Computed values

Formula  Space group  Case  Method  Remark  Result
dissociation of adsorbed SiF2N(CH3)2 into adsorbed SiFN(CH3)2 and adsorbed F on the Si-terminated (021) surface of ZrSi2 (c < a < b setting)  -  -  r²SCAN+rVV10//rev-vdW-DF2  not checked against measurements  reaction energy (each species adsorbed separately) 0.05 eV
zinc-blende AsGa  F-43m  B(Ga)-H(i), charge 0, spin 1/2, about C3v symmetry, nucleus: As with 4 Ga at 2.44 to 2.46 Å, 3.74 Å from the atom with the most spin, mean of 3 alike  PBEsol on HSE06 geometries  -  quadrupole coupling eQVzz/h of ⁷⁵As -2.70 MHz; net spin on the atom (in its Voronoi cell) 0.030 electrons
a single Ta adatom at an A step (with a square microfacet) of Au(111)  -  -  PBEsol  the adatom is metastable, as it's lower once it enters or rearranges the surface  energy at the step's foot relative to the terrace -1.626 eV
BP  F-43m  Ga on B's site at the coherent twin boundary on (111), a rotation twin, charge 0, relative to its site in the bulk  PBEsol on rescaled r²SCAN geometries (VASP)  not checked against measurements  site energy (1.0 Å from the fault's middle towards the anion face, in hexagonal stacking) -0.118 eV; site energy (1.6 Å from the fault's middle towards the cation face, in cubic stacking) -0.068 eV
SiF_ads + H_ads -> HF_ads + Si_ads on CoSi2(110) (mixed Co/Si-terminated)  -  -  rev-vdW-DF2  not checked against measurements  reaction energy (each species adsorbed separately) 1.81 eV
A-type La2O3  -  Ge(La)-N(O), charge +1, spin 1/2, on the O site with 4 La at a mean 2.39 Å, about C1 symmetry, nucleus: N with 1 Ge at 1.83 Å and 4 La at 2.61 to 3.26 Å, part of the defect and with the most spin  PBEsol on HSE06 geometries  this charge is never the stable one  isotropic ¹⁴N hyperfine coupling a 18.3 MHz; axial ¹⁴N hyperfine coupling b (A∥ = a + 2b) 30.5 MHz; net spin on the atom (in its Voronoi cell) 0.706 electrons
amorphous InGaZnO_x (In/Ga/Zn molar ratio 3/2/1)  -  Zn atom (neighbours O at 1.94, 1.94, 1.99 and 2.12 Å; nearest metal Ga at 3.03 Å), quenched, defect-free, sample ID 3  LAK ΔSCF on r²SCAN geometries  not checked against measurements; a learned potential made the glass  core-level Zn 2p binding-energy shift (relative to its element's mean in the defect-free film) 0.21 eV
H-terminated Si(100)-(2×1) (one H per dimer atom)  -  gain peak (mostly the Si-H stretch of SiH bonded to three Si; the lower in wavenumber of 2 such) in the infrared difference spectrum (after less before, reacting groups only, field normal to the surface, 20 cm-1 line width) of the step Si-H* + Mo(NtBu)2(NMe2)2 → Si-Mo(NtBu)2(NMe2)* + HNMe2, cell area 1.2 nm²  r²SCAN+rVV10  not checked against measurements; the product may have lower forms  infrared intensity gained (per cell, as that of one line of the same height) 12 km/mol
clean TiN(100) surface  -  ordered monolayer of the alcohol C12H26O (R-OH → RO* + ½ H2, R = dodecyl), coverage 3.2 molecules nm⁻², 2 per surface cell  rev-vdW-DF2  this kind of calculation missed its lab check; such tilts were far too large  mean tilt of the tails from the surface normal 57 degrees
a-InZnO (In:Zn = 1:5)  -  O atom (neighbours Zn at 1.97 Å (which has 4 O), Zn at 1.98 Å (4 O), Zn at 1.99 Å (4 O), In at 2.10 Å (5 O); 3.58 Å from the defect) at an O vacancy (charge +2; the missing O was bonded to 1 In and 2 Zn; nearest metals In at 2.1 Å, Zn at 2.3 Å, Zn at 2.4 Å, Zn at 3.1 Å and Zn at 3.1 Å)  r²SCAN with a full core hole  such values missed their lab check; a learned potential made the glass  shift of the onset of the O K-edge absorption (relative to the same atom without the defect) -0.19 eV; shift of the centroid of the O K-edge absorption (relative to the same atom without the defect) 0.01 eV
dissociation of adsorbed AlH(CH3)2 into adsorbed Al(CH3)2 and H on CH2CHCH2-precovered Al/Ni-terminated NiAl(110) (3.2 CH2CHCH2/nm²)  -  surface cell area 0.94 nm²  optB88-vdW//rev-vdW-DF2  this method puts whole depositions too far uphill; the layer rearranges into a lower form than its reference  reaction energy (each species adsorbed separately) 0.03 eV
interstitial C near the nitrided SiO2/4H-SiC(11-20) interface  -  host: amorphous SiO2, depth from interface 2: 5.3 Å, coordination at charge +2: 1 O + 1 Si, at charge -1: 1 O + 2 Si  HSE06  one site in one model; includes a wider rearrangement of the stack; this method missed its lab check  transition level above valence band of 4H-SiC (+2/0) 0.17 eV; transition level below conduction band of 4H-SiC (+2/0) 2.97 eV; transition level above valence band of amorphous SiO2 (+2/0) 2.74 eV; transition level below conduction band of amorphous SiO2 (+2/0) 4.74 eV
the reaction TaBr* → Ta* + Br* on Al-terminated Al3Ta(110) precovered with 17.9 Ta per nm²  -  1.4 nm² cell  rev-vdW-DF2  this method puts whole depositions too far uphill  reaction energy (each species adsorbed separately) -0.26 eV
Σ9 (221)[1-10] symmetric tilt GB in fcc Ir with substitutional Th  -  one Th per 0.45 nm² of grain boundary, 0 K tensile test along the boundary normal without Poisson contraction, 76-site bicrystal, smallest width 5.4 Å, boundary separation 13 Å, strain referenced to the pristine bicrystal length, tensile positive  RPBE  -  normal stress (at 0% strain) -7.9 GPa; normal stress (at 3% strain) 6.0 GPa; normal stress (at 6% strain) 14.4 GPa
reaction Rh(C2H4)2(Cp)* → Rh(C2H4)2* + (Cp)* on Rh(211) precovered with 7.9 O per nm²  -  surface cell area 1.78 nm²  harmonic transition-state theory on optB88-vdW//rev-vdW-DF2  the same calculation in rev-vdW-DF2 missed its lab check on clean surfaces' barriers; the layer rearranges into a higher form than its reference, and a lower one may exist; only an estimate, as no saddle converged; may be too fast, as any rise to the separated fragments isn't counted  log10 of the reaction probability per collision from the gas (300 °C, if the layer doesn't block it) 0.0
clean Ru(0001)  -  band of the C-H stretch of CH3 bonded to N (the 4th highest in wavenumber of 4 such; one mode per cell) at the reacting site after the step Ti(NMe2)4 → Ti(NMe2)3* + NMe2*, cell area 1.0 nm²  r²SCAN+rVV10  such values missed their lab check in r2SCAN+rVV10; the product may have lower forms  harmonic wavenumber 2782 cm-1; anharmonic wavenumber (Morse estimate) 2646 cm-1; harmonic wavenumber with D in place of H 2022 cm-1